Computed values

a free-standing (110) film of 8 cation layers cut from polar orthorhombic (Pca21) ZrO2, polar axis c, with 3 NH3 taken up on each face per 37 Å² cell
functional: one-shot HSE06 on r²SCAN+rVV10 orbitals and geometries
remark: not checked against measurements; some molecules are loosely bound and turn easily; sensitive to the arrangement of H
ionisation potential shift relative to the clean slab (measured from the bulk valence band maximum, averaged over the two faces): -0.67 eV

amorphous InGaZnO4 (cooled at 3 K/ps), O atom (bonded to 1 In, 1 Ga and 1 Zn; 3.16 Å from the defect) at an O vacancy (charge 0; the missing O was bonded to 3 In and 1 Zn; nearest metals In at 1.4 Å, In at 2.0 Å, In at 2.7 Å, Zn at 2.7 Å and Ga at 3.1 Å)
functional: LAK on r²SCAN geometries
remark: such values missed their lab check; a learned potential made the glass; it may ionize in a larger cell
¹⁷O quadrupole coupling C_Q (eQV_zz/h): 4.25 MHz

theta-aluminium oxide, vacancy on the Al sublattice next to a vacancy on the O sublattice (VAl–VO), charge state +2, S = 3/2, at the Al site coordinated by 4 O (average distance 1.77 Å) and the O site coordinated by 3 Al (average distance 1.83 Å), approximately Cs symmetry
functional: r²SCAN on HSE06 geometries
remark: the ground state is unsure
total net spin on aluminum atoms: -0.06 electrons
total net spin on oxygen atoms: 3.06 electrons

the gas-phase reaction HN(CH3)2 + Si(NH2)4 → NH3 + Si(NH2)3(N(CH3)2), second reactant: a molecular model of an amino group; surface modeled: silicon nitride
functional: CCSD(T)//ωB97X-D3(BJ)
remark: not checked against measurements; part of the path wasn't followed, so the barrier may be higher
ΔH‡(298 K) relative to separated reactants on the singlet surface: 101.8 kJ mol⁻¹